First-principles data

compound & space group & system & theory & magnetization M [Bohr magnetons per atom] \\
\hline
Pt₇Ni₂ & Fmmm, #69 & - & DFT (LDA) & 0.26 \\
RuLa₂LiO₆ & C2/m, #12 & -2.4% (001) biaxial strain & HLE16 & 0.30 \\